Simulation summary

We ran r²SCAN + transition-state theory with a kT/h prefactor on an oxygen vacancy close to the Si(001)–SiO2 interface in structural model 2 (1.4 Å into the amorphous SiO2 from interface 1, total charge 0, reaction: Si-Si + H2O → Si-OH + H-Si) (remark: one path at one site in one model; not checked against measurements) and found that its log10 of the zero-point-corrected reverse rate per second (at 125 °C) is -16.4 and its log10 of the zero-point-corrected reverse rate per second (at 400 °C) is -4.2.
We ran HISS + transition-state theory with a kT/h prefactor on regular O site near the interface between amorphous InGaZnO4 and amorphous HfO2 on top of it (5.7 Å into the amorphous HfO2 from interface 1, total charge +1, reaction: O-H → H on another O, sought towards the channel's middle) (remark: one path at one site in one model; an end point may not be fully relaxed; the path dips below its end; not checked against measurements) and found that its log10 of the zero-point-corrected reverse rate per second (at 125 °C) is 10.3 and its log10 of the zero-point-corrected reverse rate per second (at 400 °C) is 11.6.